1. Cl$_6$K$_2$LiSc (I4/m, No. 87): HISS calculated minimum direct band gap 6.272 eV